| Formula | Symmetry | System | Functional | Remark | Result |
|---|---|---|---|---|---|
| GaSbTe | Pnma, No. 62 | - | DFT-HSE06 | - | calculated minimum direct band gap 0.94 eV |
| 2H-SiC | P63mc | bands: hse06, direction: fastest, kelvin: 300, field: 100, length: 50 | ensemble Monte Carlo (on r2SCAN's valleys corrected by HSE06) | with couplings borrowed from higher states | electron v_avg from x = 0 to 50 nm under an applied field of 100 kV/cm 2.20 10⁷ cm/s; electron mobility parallel to the electric field (Monte Carlo) 4000 cm²/(V s) |
| Li3UF6 | P21/m, No. 11 | - | r2SCAN+U | - | V/N 10.6 Å³ per atom |
| Nb2Ru6B | Fm-3m, No. 225 | spin-orbit: if heavy | r2SCAN with the coupling to phonons | - | r2SCAN electronic specific heat coefficient γ, including any spin-orbit correction 19.49 mJ/(mol K²) |
| La2NiN2 | I4/mmm, No. 139 | (211) slab, no spin | DFT-r2SCAN | - | vacuum work function 2.16 eV |
| BaHf(BO3)2 | R-3, No. 148 | - | r2SCAN0 | - | clamped-ion dielectric permittivity ε(∞) 2.97; lowest zone-center optical phonon frequency 78 cm-1; wavenumber of the highest vibrational mode at the Brillouin zone center with TO–LO splitting 1449 cm-1 |
| LaAuIn4 | Cmcm, No. 63 | - | DFT-r2SCAN | - | width of the photon-energy range with indefinite permittivity 0.00 eV; C* (CIE L*C*h) 1; lightness index L* 83; a* (redness/greenness) 1; yellowness (b*) 0.0; minimum plasma frequency over polarization directions 3.80 eV |
| Na2CuTiO4 | P-1, No. 2 | - | r2SCAN+U | - | D_calc 4.32 g/cc; decomposition energy (negative if stable) 29 meV per atom |